DFT results

Hg3TeSe2 in Cmc21 was studied in Stillinger-Weber (force field), where its θD from the mean sound velocity equals 155.5 K. Within MACE-MPA-0 (machine-learned potential), Fe4CoGa in Cm is found to have a θD from the mean sound velocity of 458.4 K. CsNa4LiBi2 in P3m1 was studied in PET-MAD-S 1.6+D3(BJ) (machine-learned potential), where its θD from the mean sound velocity equals 151.2 K. LaYNi2O5 in Pm was studied in r²SCAN, where its θD from the mean sound velocity equals 449.8 K. Within GGA-PBEsol, AgCu5 in Amm2 is found to have a θD from the mean sound velocity of 316.4 K. Within GGA-PBEsol, Ta4Pd in Fmmm is found to have a θD from the mean sound velocity of 239.6 K. GaAl3As2P2 in Pm was studied in GGA-PBEsol, where its θD from the mean sound velocity equals 421.7 K. Within GGA-PBEsol, Au6Ag5Ge in Immm is found to have a θD from the mean sound velocity of 166.1 K. Lu4Zr3TiO14 in R-3m was studied in MACE-MPA-0 (machine-learned potential), where its θD from the mean sound velocity equals 497.2 K. Ca4PdAu3Al4Ge4 in R3m was studied in PET-MAD-S 1.6 (machine-learned potential), where its θD from the mean sound velocity equals 274.6 K. IrPdSi2 in Pmc21 was studied in GGA-PBEsol, where its θD from the mean sound velocity equals 404.5 K. ZrInSn in Cmcm was studied in GGA-PBEsol, where its θD from the mean sound velocity equals 308.3 K. Within MACE-MPA-0 (machine-learned potential), ordered AlAs0.25Sb0.75 in I-42m is found to have a θD from the mean sound velocity of 280.4 K. Fr4RbBr5 in Immm was studied in GGA-PBEsol, where its θD from the mean sound velocity equals 98.19 K. SrCa2Ir in Cmcm was studied in GGA-PBEsol, where its θD from the mean sound velocity equals 194.1 K. Within GGA-PBEsol, CaSn2Te3 in Immm is found to have a θD from the mean sound velocity of 219.7 K.